Simulation summary

| compound | space group | system | method | result |
|---|---|---|---|---|
| Li2Ca | Fd-3m | - | LDA (VWN) | average DOS within approximately ±0.2 eV of the Fermi level 0.844 states/eV per atom |
| Ge2N2O | I4/mmm | - | DFT (LDA) | average DOS within approximately ±0.2 eV of the Fermi level 0.146 states/eV per atom |
| Ru2LaSi2N | I4/mmm | -1.5% uniaxial strain along [110] | r2SCAN+SOC | average DOS within approximately ±0.2 eV of the Fermi level 0.262 states/eV per atom; E_strained − E_unstrained 2.255 meV/atom; axial stress under uniaxial loading (tensile positive) -3.045 GPa |
| 3R-TaS2 | R3m | -2% uniaxial strain along [0001] | rVV10 | average DOS within approximately ±0.2 eV of the Fermi level 0.825 states/eV per atom; average Fermi velocity 2.477 10⁵ m/s; E_strained − E_unstrained 1.493 meV/atom; axial stress under uniaxial loading (tensile positive) -1.262 GPa |